Computed values

crystal & case & method & remark & result \\
\hline
missing Si atom near the interface of SiO2 with Si(001) (model 3) & Si side of interface 2, 4.8 Å in, site bound to 4 Si & HISS & one site in one model; a nearby site is lower; a lower state of another sort isn't counted; the defect moves or rebonds away from this site; the same calculation in HSE06 missed its lab check & ε(0/-1) − E_VBM, Si 0.67 eV \\
an N dangling bond (backed by two Si) near the interface of Si3N4 on Si(001) & 0.7 Å into the Si from interface 1 & TASK & one site in one model; one charge is only metastable; the same calculation in HSE06 failed its lab check & ε(+1/-1) − E_VBM, Si -0.43 eV \\
V_Si near the fully strained Si0.75Ge0.25/Si(001) heterointerface & Si side of interface 1, 2.0 Å in, site bound to 4 Si & DFT-HSE06 & one site in one model; one charge is only metastable; a nearby site is lower; a lower state of another sort isn't counted; this method missed its lab check & ε(+1/0) − E_VBM, Si 0.14 eV; energy from the +1/0 defect level up to the conduction band minimum of silicon 0.98 eV \\
a Si dangling bond (backed by three Si) near the interface of Al-doped HfO2/SiO2 on Si(001) & 0.7 Å into the Si from interface 1, the upper (001) face of Si against SiO2 & DFT-HSE06 & one site in one model; this method failed its lab check & ε(+1/0) − E_VBM, Si 0.02 eV; energy from the +1/0 defect level up to the conduction band minimum of silicon 1.10 eV; (+1/0) charge transition level above the VBM of amorphous SiO2 3.63 eV; separation between the amorphous SiO2 conduction-band edge and the +1/0 trap level, EC − Et 3.84 eV; (+1/0) charge transition level above the VBM of amorphous HfO2 3.39 eV; separation between the amorphous HfO2 conduction-band edge and the +1/0 trap level, EC − Et 2.17 eV \\
near-interface N vacancy in Si4O5N2/Si(001) & a-Si4O5N2 side, 3.4 Å from interface 1, site with 3 Si nearest neighbors & DFT-r2SCAN & one site in one model; the defect moves or rebonds away from this site; includes a wider rearrangement of the stack; the same calculation in HSE06 missed its lab check & ε(+1/0) − E_VBM, Si 0.65 eV \\
interstitial H near the interface of HfO2 on Si(001) & 7.9 Å into the Si from interface 2, the lower (001) face of Si against HfO2, bonded to 2 Si at charge +1, bonded to 1 Si at charge -1 & DFT-r2SCAN & one site in one model; a metastable level in HSE06; the same calculation in HSE06 missed its lab check & ε(0/-1) − E_VBM, Si 0.57 eV \\
interstitial H near the interface of Hf0.5Zr0.5O2/SiO2 on Si(001) & 1.0 Å deep in the Si from interface 1, upper Si(001) surface facing SiO2, bonds to 2 Si at charge +1 vs. 1 Si at charge -1 & DFT-HSE06 & one site in one model; not converged with the cell's size; its depth differs with its charge; this method missed its lab check & ε(+1/-1) − E_VBM, Si 0.74 eV; energy from the +1/-1 defect level up to the conduction band minimum of silicon 0.39 eV; (+1/-1) charge transition level above the VBM of amorphous SiO2 4.71 eV; separation between the amorphous SiO2 conduction-band edge and the +1/-1 trap level, EC − Et 2.76 eV; (+1/-1) charge transition level above the VBM of amorphous Hf0.5Zr0.5O2 3.85 eV; separation between the amorphous Hf0.5Zr0.5O2 conduction-band edge and the +1/-1 trap level, EC − Et 1.46 eV \\
near-interface O vacancy in Si2N2O/Si(001) & a-Si2N2O side, 2.3 Å from interface 2, site with 2 Si nearest neighbors & DFT-HSE06 & one site in one model; one charge is only metastable; includes a wider rearrangement of the stack; this method missed its lab check & ε(+2/+1) − E_VBM, Si -0.01 eV; energy from the +2/+1 defect level up to the conduction band minimum of silicon 1.13 eV; (+2/+1) charge transition level above the VBM of amorphous Si2N2O 1.70 eV; separation between the amorphous Si2N2O conduction-band edge and the +2/+1 trap level, EC − Et 3.31 eV; ε(+2/0) − E_VBM, Si -0.50 eV; energy from the +2/0 defect level up to the conduction band minimum of silicon 1.62 eV \\